Computed values

Q: What does HSE06+D3 give for InSb3Se2Te4 (space group Pm)?
A: The cell volume per atom is 30.4 Å3/atom.

Task: estimate the r2SCAN meta-GGA result for a neutral Ru vacancy (VRu) in ordered LaRuGe0.5Si0.5 (space group P4mm) (24-atom supercell, referenced to the pure elements).
Answer: energy of formation 1.89 eV

Task: estimate the r2SCAN meta-GGA result for neutral antisite Ga on the vanadium sublattice (Ga_V) in Heusler GaRu2V (cell size N_atoms = 32).
Answer: average outward displacement of the defect's nearest neighbors 0.019 Å and maximum atomic displacement in the host lattice 0.019 Å

Task: estimate the DFT-LDA result for ordered Ga0.5Al0.5Se0.5S0.5 (space group P-3m1).
Answer: electron effective mass m* 0.52 m0

Task: estimate the DFT (PBEsol) result for the (010) surface of RbSnCl3 (space group Amm2) (7.6 Å film) (remark: doubtful: the cells may differ in a second way, such as a distortion that only some of them made, so their differences needn't come from the stated change).
Answer: electron affinity χ 2.91 eV

Q: What does HSE06 hybrid DFT give for a (010) slab of AuPd6Sb2 (space group C2/m) (film 4.1 angstroms in thickness) (remark: doubtful: it includes the strain energy of another functional's geometry)?
A: The surface energy σ is 1.07 J m-2.

Q: What does DFT (PBEsol) give for Hg substituting for Zn in FeZnO3 (space group R-3) (1 in 8)?
A: The average DOS within approximately ±0.4 eV of the Fermi level is 0.518 states/eV per atom, the spin polarization around the Fermi energy is -95.83 %, the M_tot per cell is 16 Bohr magnetons and the maximum local spin moment is 1.594 Bohr magnetons.

Task: estimate the r2SCAN meta-GGA result for a two-dimensional crystal of InYI6 (space group C2) (number of layers: 1).
Answer: VBM depth below vacuum 6.81 eV

Task: estimate the DFT (PBEsol) result for a (010) slab of BeK2O2 (space group P21/c) (film 8.6 angstroms in thickness).
Answer: calculated band-gap energy 1.99 eV

Task: estimate the DFT (PBEsol) result for Sn-site Bi (BiSn) in SnCaSr2Te4 (space group P2/m) (sublattice concentration 1/4).
Answer: energy of substitution 1.25 eV

Q: What does r2SCAN meta-GGA give for a neutral N vacancy (VN) in α-Y2NCl3 (24-atom supercell, referenced to the pure elements)?
A: The energy of formation is 4.99 eV.

Q: What does DFT (PBEsol) give for neutral F at an interstitial site (F_i) in Ge7S2Se3Te2 (space group Cm) (42-atom supercell, referenced to the pure elements)?
A: The energy of formation is -1.32 eV.